DFT results

We ran DFT (PBEsol) on MgO (#166) (+0.5% biaxial strain in the (0001) plane) and found that its energy relative to the unstrained cell is 0.481 meV/atom and its mean in-plane stress, positive in tension is 1.968 GPa.

We ran SevenNet-0 (machine-learned potential) on C4Hf2MoZr (#12) (+3% shear strain between [100] and [010]) and found that its energy relative to the unstrained cell is 5.977 meV/atom and its shear stress is 5.272 GPa.